Simulation summary

* Sr4As2ClBr (space group P-1), at 3 GPa: PBEsol (remark: doubtful: the gap is so narrow that the bands may be inverted) electron effective mass 0.25 electron masses
* AgCa2LiCl6 (space group R3, #146), +2% biaxial strain in the (0001) plane, other dimensions held: HSE06 electron effective mass 0.49 electron masses
* CaMgPb2P4 (space group I-4): PBEsol electron effective mass 0.11 electron masses
* B6As5Sb (space group Pm, #6), -2% biaxial strain in the (100) plane: GLLB-SC electron effective mass 0.30 electron masses
* SnNa2Cl4 (space group Cmmm, #65), on the lattice of Na2SnBr4: SCAN+rVV10 (remark: doubtful) electron effective mass 0.76 electron masses
* NiPb2F6 (space group P-3m1, #164): HSE06 electron effective mass 0.76 electron masses
* Bi2PbO4 (space group C2/m, #12): r2SCAN+rVV10 (remark: doubtful: it relaxed to a cell whose proportions differ from the given one's by over 8%) electron effective mass 0.60 electron masses
* C9H14Cl6N2O4 (space group P21, #4): LDA electron effective mass 3.57 electron masses
* Ba2Si3O8 (space group P21), +1.5% biaxial strain in the (001) plane, other dimensions held: HSE06 electron effective mass 0.46 electron masses
* Bi2WO6 (BWO) (space group C2/m, #12), -1.5% uniaxial strain along [010]: PBEsol electron effective mass 1.01 electron masses
* HgCdSi2P4 (space group I-4, #82): LDA electron effective mass 0.31 electron masses
* wurtzite zinc telluride (space group P63mc, #186), +3% biaxial strain in the (11-20) plane, other dimensions held: HSE06 electron effective mass 0.11 electron masses; vs lab value: unstrained ZnTe (cubic (Td), F-43m): electron mass = 0.12 m_e (single crystal)
* C10H6Tl2F4N4 (space group C2/m, #12): LDA electron effective mass 2.06 electron masses
* Sn2PbSrO6 (space group P4/nbm, #125): revTPSS electron effective mass 0.47 electron masses
* C2H10N2OS3W (space group P21/c, #14): rVV10 electron effective mass 3.11 electron masses
* C4H12F4O2Se2Sn2 (space group P-1, #2), -1.2% uniaxial strain along [100]: PBEsol+D3(BJ) (remark: doubtful: the cell may not be fully relaxed) electron effective mass 1.57 electron masses